crystal & system & theory & S − S(separated reactants) at 298 K and 1 bar [J/(mol K)] & Hirshfeld group charge Q of the atoms originating from the first reactant [e] \\
\hline
encounter complex in the gas-phase protolytic reaction of ZrF$_{4}$ with H$_{2}$O$_{2}$ yielding Zr(OOH)F$_{3}$ and HF & singlet state & ωB97X-D3(BJ) & -139.3 & -0.17 \\